First-principles data

## Sn7Fe2Ca3 (#65)
DFT-r2SCAN results
E_f: -0.3 eV/atom

## Y14Ge4O29F5 (#1)
DFT-r2SCAN results
E_f: -3.2 eV/atom

## SnPt3Rh (#63)
DFT-r2SCAN results
E_f: -0.2 eV/atom

## KSr2LaSe4 (P2/m)
r²SCAN+rVV10 results
E_f: -2.2 eV/atom

## CaSr11 (#123)
DFT-r2SCAN results
E_f: 0.0 eV/atom

## Pb6Sb2O13 (#44)
DFT-r2SCAN results
E_f: -1.4 eV/atom

## Zr5C4O (#71)
DFT-r2SCAN results
E_f: -1.4 eV/atom

## IrFeMn2 (#139)
DFT-r2SCAN results
E_f: -0.2 eV/atom

## SnInPd4Mn2 (#166)
DFT-r2SCAN results
E_f: -0.5 eV/atom

## krauskopfite (BaSi2O4(OH)2·2H2O)
DFT-r2SCAN results
E_f: -2.1 eV/atom

## VNaKO3 (#15)
r²SCAN+U results
E_f: -2.3 eV/atom

## Ca3Fe3N5 (P-1)
DFT-r2SCAN results
E_f: -0.7 eV/atom